According to rev-vdW-DF2, a single P atom adsorbed on a suspended h-BN monolayer (remark: not checked against measurements) has a binding energy of the free neutral atom to the sheet (positive if bound) of 0.15 eV. At the r2SCAN+rVV10 level, HfCl4 adsorbed on α-cristobalite SiO2(101) with 4.9 Si-H per nm² (1.63 nm² cell) shows a closest approach of the molecule's Cl to any surface Si atom of 3.61 Å and a net molecular charge in the adsorbed state (Bader partitioning) of 0.01 e. At the r2SCAN + Kubo-Greenwood on PBEsol geometries level, Hf lattice sites left vacant at random in HfAl [Cmcm] (concentration 12% on the hafnium sublattice, 6.2 per 100 sites overall, frozen ions, orientationally averaged) (remark: not checked against measurements) shows a residual resistivity ρ_0 of 142 μΩ cm and a residual resistivity per unit defect concentration of 23 μΩ cm per % of sites. According to r²SCAN, Ga on Sc's site at the superlattice intrinsic stacking fault on (111) in Al3Sc [Pm-3m] (with a shift of 1/3[-1-12]) has a Bader charge of Ga at the site nearest the fault plane of -0.58 e, a nearest-neighbor distance of Ga on the site nearest the fault plane of 2.805 Å, a Bader charge of Ga far from the fault of -0.49 e, a nearest-neighbor distance of Ga far from the fault of 2.847 Å and a V_rel (far from the fault) of 0.9 Å³.